1. clean Si(100)-p(2×2) surface with asymmetric dimers, N atom (bonded to H, C and Si) of intact adsorbed SiH2(NHtBu)2, surface coverage 0.42 nm⁻²: r²SCAN ΔSCF on r²SCAN+rVV10 geometries (remark: its lab check passed, but had no case like this; at best metastable, as a reacted form is lower) N 1s BE (vs. E_vac of the adsorbate-free surface, one-point calibration to experiment) 403.41 eV